compound & space group & system & functional & remark & result \\
\hline
HfN & Fm$\bar{3}$m & I trapped at a vacancy of N & r2SCAN+rVV10 on rescaled r2SCAN geometries & not checked against measurements; the lowest interstitial has a host atom off its site, which may take a high barrier to reach; the small cell strains the interstitial, raising its energy; the small cell strains the trapped impurity, raising its energy & log10 of the vacancies per host atom needed to trap half of the I (100 °C) -77.9; log10 of the vacancies per host atom needed to trap half of the I (400 °C) -42.7; log10 of the vacancies per host atom needed to trap half of the I (800 °C) -26.4 \\
gaseous Fe(OAc)3⁺ & - & triplet, cation of: tris(acetato)iron & r2SCAN-D4//ωB97X-D3(BJ) & the quintet is spin-contaminated, so the true gap may differ much & electronic energy of the quintet relative to the triplet 1.10 eV \\
zinc-blende InP & - & cadmium–carbon complex (Cd$_{\mathrm{In}}$–C$_{\mathrm{P}}$), charge -1, spin 1/2, about C3v symmetry, nucleus: In with 4 P at 2.55 to 2.57 Å, 6.57 Å from the atom with the most spin, mean of 3 alike & PBEsol on HSE06 geometries & the isotropic part lacks core polarization & isotropic ¹¹⁵In hyperfine coupling a 7.67 MHz; axial ¹¹⁵In hyperfine coupling b (A∥ = a + 2b) 4.25 MHz \\
amorphous SiO2 with one OH group to six Si (modelled as Si36O75H6) & - & reaction Si-OH + HBr → Si-Br + H2O of one molecule with one Si-OH bond, at one 1.61 Å bond picked as typical, with the attacked Si bonded to 4 O, and the leaving O to 1 H and 1 Si at an angle of 120° to the bond & r2SCAN on r2SCAN+rVV10 geometries & the same calculation in r2SCAN+rVV10 missed its lab check on reaction energies; the glass is a bond-switching model & reaction energy (from the free gas and the empty glass, with the by-product removed to the gas, negative if favourable) 0.57 eV \\
Co & Fm-3m & open step along [11-2] on the (111) surface, unreconstructed, one layer high, from the vicinal (243) surface with terraces 7.3 Å wide & DFT-PBEsol & such dipoles came out smaller than the few measured ones & step dipole moment per period (positive if it lowers the work function) 0.443 D \\
bare (111)-oriented Rh & - & band of the antisymmetric C-H stretch of CH3 bonded to two Rh (one mode per cell) at the reacting site before the step Me* + H* → CH4 (earlier: CH4 dissociates at a bond to H), 1.0 nm² cell & r2SCAN+rVV10 & - & mean length of the stretching bonds 1.095 Å; Cartesian force constant between the bond's two atoms (along the bond) 29.8 eV/Å² \\
the gas-phase protolysis NbHCl4 + H2 → NbH2Cl3 + HCl & - & - & ωB97M-V//ωB97X-D3(BJ) & this method missed its lab check on transition metals' reaction enthalpies & reaction enthalpy at 298 K 110.4 kJ/mol; Gibbs energy of reaction at 100 °C and 1 bar 95.6 kJ/mol; Gibbs energy of reaction at 200 °C and 1 bar 92.0 kJ/mol; Gibbs energy of reaction at 300 °C and 1 bar 88.6 kJ/mol; Gibbs energy of reaction at 400 °C and 1 bar 85.3 kJ/mol \\
rhombohedrally stacked bilayer WSi$_{2}$N$_{4}$ (AbBcBbA–BcCaCcB) & - & under a vertical pressure of 2 GPa, sites lettered from the bottom, anions in capitals & rev-vdW-DF2 & not checked against measurements & interlayer spacing between the facing atomic planes 2.832 Å; electrostatic potential step (vacuum above minus below) 204.7 mV; interlayer shear mode of rigid layers 18.8 cm-1; interlayer breathing mode of rigid layers 35.8 cm-1; mean electrostatic potential at the upper layer's atoms minus the lower's 199.8 mV \\